Computed values

In at the Σ11 (113)[1-10] symmetric tilt grain boundary of fcc Cu, one solute atom per 0.85 nm²
functional: RPBE
remark: the same calculation in r2SCAN missed its lab check
E_seg,min (from a bulk Cu substitutional site, negative if bound): -0.31 eV